Within DFT (PBEsol), zinc aluminum selenide (space group C2, No. 5) is found to have a hole effective mass (harmonic mean over directions) of 0.394 m₀.